Relaxed structures from a DFT study of the gas-phase protolysis SiH3N(CH3)2 + H2O2 → SiH2(N(CH3)2)(OOH) + H2

They can include metastable forms and fragments. Learned potentials proposed many of the starting structures.

A free molecule (2 C, 9 H, 1 N, 2 O and 1 Si atoms, singlet), relaxed in ωB97X-D3(BJ):
15
pbc="F F F"
C -0.787 1.064 0.91
H -1.336 0.365 1.559
H 0.081 1.446 1.479
H -1.453 1.918 0.688
N -0.381 0.401 -0.316
C 0.332 1.262 -1.244
H 0.593 0.708 -2.159
H -0.295 2.122 -1.537
H 1.269 1.656 -0.807
Si -0.27 -1.289 -0.431
H -1.336 -1.871 0.418
H -0.318 -1.707 -1.852
O 1.201 -1.979 0.033
O 1.346 -1.611 1.421
H 1.355 -2.485 1.839
